DFT results

Compound  Functional  Remark  Result
Fm-3m Al(111) on R-3 Zn2SiO4(21-31), lattice match 3  r²SCAN+rVV10  this method failed a lab check: work of separation  W_sep 1.63 J/m²
P-3m1 MgO2H2(0001) on P63/mmc CuAlO2(10-10)  r²SCAN+rVV10  -  W_sep 0.305 J/m²; shortest interatomic distance across the interface 1.98 Å; interfacial dipole energy -0.262 eV